First-principles data

Q: What does PBEsol ΔSCF on r2SCAN geometries give for the Cl-Ge pair (Cl_{O}–Ge_{Al}) in α-Al2O3 (charge -2, atom: Cl with 3 Al at 2.11 to 2.22 Å, 1 Ge at 2.65 Å and 3 O at 2.71 to 2.73 Å, part of the defect) (remark: such values missed their lab check, which had only other elements)?
A: The Cl 2p XPS chemical shift vs. Cl on the O site (q = +1) is -2.12 eV.

Task: estimate the PBEsol ΔSCF on r2SCAN geometries result for the Ag-Cl pair (Ag_{Zn}–Cl_{S}) in zinc-blende ZnS (charge 0, atom: Cl with 3 Zn at 2.47 Å and 1 Ag at 2.83 Å, part of the defect) (remark: such values missed their lab check, which had only other elements).
Answer: Cl 2p XPS chemical shift vs. Cl on the S site (q = +1) -0.53 eV

Task: estimate the HSE06 ΔSCF on r2SCAN geometries result for Cl on S's site next to Nb on W's site in 2H-WS2 in P63/mmc (2H polytype, at the measured lattice, charge 0, atom: Cl with 2 W at 2.47 Å, 1 Nb at 2.50 Å and 4 S at 3.14 to 3.17 Å, part of the defect) (remark: such values missed their lab check, which had only other elements).
Answer: Cl 2p XPS chemical shift vs. Cl on the S site (q = +1) -0.68 eV